Calculated properties

NdCsP$_{4}$O$_{12}$ [P2$_{1}$], (001) face, O-terminated, with P and O beneath / r2SCAN / surface energy 0.29 J m-2
CaGeN2 [I-42d], (100) surface, ending in N over half a plane of N and Ca2Ge2, from the bulk band edges / r2SCAN / ionization energy 4.92 eV
Sr$_{2}$TiO$_{9}$P$_{2}$ [Cc], titanium self-interstitial / r2SCAN with HSE06 band edges (remark: further charges may be stable) / number of unpaired electrons (q = +4) 0.00 / number of unpaired electrons (q = +3) 1 / number of unpaired electrons (q = +2) 2 / number of unpaired electrons (q = +1) 1
Hf(Mn$_{0.25}$Al$_{0.75}$)$_{2}$ [P6$_{3}$/mmc], random-alloy phase / r2SCAN / enthalpy of formation -0.46 eV per atom
SrCaSiO$_{4}$ [P2$_{1}$/c], random-alloy phase / r2SCAN / mean atomic volume 13.2 Å^3/atom
Pt2SnS6 [C2/m], N on S's site, site 4i at 0.33 0 0.9 / r2SCAN+rVV10 with HSE06 band edges / (0/-) CTL above the VBM 1.05 eV / (0/-) CTL below the CBM 0.88 eV
ordered W$_{0.5}$Mo$_{0.5}$S$_{2}$ [Cmm2], molybdenum self-interstitial / r2SCAN+rVV10 with HSE06 band edges / (2+/+) CTL above the VBM 0.22 eV / (2+/+) CTL below the CBM 1.31 eV / (+/0) CTL above the VBM 0.86 eV / (+/0) CTL below the CBM 0.67 eV / (0/-) CTL above the VBM 1.31 eV / (0/-) CTL below the CBM 0.22 eV
sulphotsumoite (Bi$_{3}$Te$_{2}$S), W at infinite dilution / r2SCAN+rVV10 (remark: it replaces Bi) / heat of solution ΔH$_{sol}$ at the solubility limit 2.90 eV / ΔV -11.5 Å³ per solute atom / magnetic moment m of the solute 1.2 μB
KBr, one cation vacancy plus one anion vacancy, rock-salt / HSE06 / formation energy for well-separated, fully charged defects 2.01 eV
LaSbS$_{2}$Br$_{2}$ [P2$_{1}$/c], lanthanum on the antimony site, site 4e at 0.23 0.05 0.96, in the growth that favours it most / r2SCAN+rVV10 with HSE06 band edges (remark: further charges may be stable) / formation energy with the Fermi level at midgap 0.34 eV
Ti$_{2}$Ba$_{5}$N$_{6}$ [P$\bar{1}$], neutral nitrogen-site vacancy, site 2i at 0.24 0.66 0.15, N-rich / r2SCAN / defect formation energy 3.32 eV
La4MnOSe6 [P63mc], neutral La vacancy, site 2b at 1/3 2/3 0, La-rich / r2SCAN / formation energy of the unrelaxed defect 9.03 eV
BN, Al$_\text{i}$ migration, hexagonal, charge state +3 / HSE06 (remark: this method missed its lab check) / barrier height for (0 0 1) in-plane migration 0.62 eV
ordered Ba$_{0.5}$Sr$_{0.25}$Ca$_{0.25}$Se [P2/m], (10$\bar{1}$) face, BaCaSe$_{2}$-terminated, with Se beneath, from the bulk band edges / HSE06 / electron affinity χ 2.33 eV
La$_{5}$O$_{2}$NS$_{4}$ [C2/m], nitrogen-site vacancy / HSE06 (remark: further charges may be stable) / (3+/2+) CTL above the VBM 1.09 eV / (3+/2+) CTL below the CBM 1.18 eV / (2+/+) CTL above the VBM 1.98 eV / (2+/+) CTL below the CBM 0.30 eV
Hf3Cu4Si2 [P-62m], dilute Sb solute / r2SCAN (remark: it replaces Si; with a chemical potential of -1.57 eV for the replaced atom) / solution energy E$_{sol}$ (elemental solute reference) -0.25 eV
4H-SiC, defect pair of carbon on the silicon site and substitutional fluorine on the carbon site / r2SCAN / lowest obtained energy ΔE$_{min}$ at 3.61 Å defect spacing and charge +3, measured from the closest-pair configuration 1.82 eV
AgCu3F6 [C2/m], (201) surface, ending in 3 F over AgCu3 / r2SCAN / tensile surface stress τ averaged over in-plane directions 0.7 N/m
ordered MgGe$_{0.5}$Si$_{0.5}$N$_{2}$ [Pmn2$_{1}$], substitutional lithium on the magnesium site / r2SCAN with HSE06 band edges (remark: further charges may be stable) / (0/-) CTL above the VBM 1.13 eV / (0/-) CTL below the CBM 2.84 eV
Sn3O4 [P42/mbc], N on O's site, site 8h at 0.1 0.62 0, in the growth that favours it most / r2SCAN with HSE06 band edges (remark: further charges may be stable) / E$_{form}$ at the VBM (q = 0) 1.90 eV / E$_{form}$ at the VBM (q = -1) 2.58 eV
HfS$_{2}$ [P6$_{3}$/mmc], substitutional cerium on the hafnium site / r2SCAN+rVV10 with HSE06 band edges / emission FWHM at 300 K for hole capture in charge state -1 0.30 eV
c-Zr3N4 [I-43d], Sc on Zr's site / HSE06 / (0/-) CTL above the VBM 0.00 eV / (0/-) CTL below the CBM 1.56 eV
KBH4 [P42/nmc], (001) surface, ending in 2 H over KB, from the bulk band edges / HSE06 / electron affinity χ 0.19 eV
CaGeSiO$_{5}$ [C2/c], substitutional lithium on the calcium site / r2SCAN with HSE06 band edges (remark: further charges may be stable) / emission bandwidth at 300 K for electron capture by a center of charge 0 0.78 eV
Ga3AlN4 [Cm], Ga on Al's site, in the growth that favours it most / r2SCAN with HSE06 band edges / formation energy with the Fermi level at midgap 0.04 eV
Si$_{2}$N$_{2}$O [Cmc2$_{1}$], Sb$_\text{i}$ migration, orthorhombic, charge state -1 / HSE06 / migration barrier height along [0 0 1] 0.75 eV
YV$_{0.375}$Al$_{0.625}$O$_{3}$ [Pnma], random-alloy phase / HSE06 / calculated band gap E$_{g}$ 2.75 eV
Zn2Te3O8 [C2/c], O vacancy, site 8f at 0.08 0.09 0.35, in the growth that favours it most / r2SCAN with HSE06 band edges (remark: further charges may be stable) / formation energy with the Fermi level at midgap 1.33 eV
zincblende GaAs, defect pair of substitutional copper on the gallium site and substitutional zinc on the gallium site / HSE06 / association energy for p-type limit, E$_{F}$ = E$_{v}$ (positive means attraction) 0.13 eV / association energy for E$_{F}$ = E$_{v}$ + E$_{g}$/2 (positive means attraction) -0.39 eV / association energy for n-type limit, E$_{F}$ = E$_{c}$ (positive means attraction) -0.59 eV / association energy for neutral defects (positive means attraction) 0.13 eV
WAs$_{2}$ [C2/m], (10$\bar{1}$) face, As-terminated, with As and W beneath / r2SCAN / E$_{vac}$ − E$_{F}$ 5.09 eV
2H-MoS2 [P63/mmc], Ru on Mo's site / HSE06 / no-phonon line energy for electron trapping by the defect in charge state +1 1.09 eV / lattice relaxation energy for electron capture by the +1 charge state 0.19 eV / mean phonon energy of the q → q − 1 electron-capture transition with q = +1 23 meV / lower bound on the electron–phonon coupling strength (Huang–Rhys S) for electron capture at defect charge +1 8.0 / classical NMP barrier (e⁻ capture, initial charge state +1) 1.08 eV / photoluminescence peak energy for radiative recombination of a conduction-band electron with the defect in charge state +1 0.90 eV
V$_{2}$Ni$_{2}$BaO$_{8}$ [R$\bar{3}$] / r2SCAN+U / enthalpy of formation -2.31 eV per atom